DFT results

Calculations on alpha-Mg (biaxial ε<sub>∥</sub> = -2%, (0001) plane) with DFT (PBEsol) yield a unit-cell parameter a of 3.124 angstrom, a length of lattice vector c of 5.167 angstrom, a calculated density of 1.848 g/cm^3, a mean nearest-neighbour distance of 3.124 angstrom, a smallest first-neighbour distance of magnesium of 3.124 angstrom and a longest Mg–neighbour distance in the first coordination sphere of 3.151 angstrom. In the lab, unstrained Mg (P63/mmc) shows a density of 1.74 g/cm³ (cast). In the lab, unstrained Mg (hex, P63/mmc) shows a = 3.21 Å. With PBE+D3(BJ), we obtain for GaAlNa (space group P4/nmm) a cell volume per atom of 21.0 Å^3/atom. With PET-MAD-S 1.6 (machine-learned potential), we obtain for B<sub>2</sub>NP (space group R3m) (remark: without LO-TO splitting) an ω<sub>max</sub>(Γ) of 1010 cm-1. With SevenNet-l3i5 (machine-learned potential), we obtain for a two-dimensional structure of GeAsSe (-1% in-plane uniaxial strain perpendicular to the shortest lattice vector) a strain energy per atom of 0.253 meV/atom and a uniaxial stress (tension positive) of -0.182 N/m. With DFT (PBE), we obtain for tetragonal BaFe2As2 (space group I4/mmm) (+1.6% uniaxial strain along [001]) a N(E) within ~0.2 eV of E<sub>F</sub> of 0.738 states/eV per atom, a strain energy per atom of 0.911 meV/atom and a uniaxial stress (tension positive) of 0.838 GPa. Calculations on BAl<sub>3</sub>N<sub>4</sub> (space group P3m1) with DFT (PBE) yield a static ε<sub>r</sub> of 11.6. Calculations on SnSi<sub>3</sub> (space group R3m) with DFT-LDA (remark: doubtful: the gap is so narrow that the bands may be crossed or inverted) yield a computed band-gap energy of 0.10 eV. With revTPSS, we obtain for NiTa2O6 (space group P42/mnm) (spins ferromagnetic) a net magnetization of 0.22 Bohr magnetons per atom.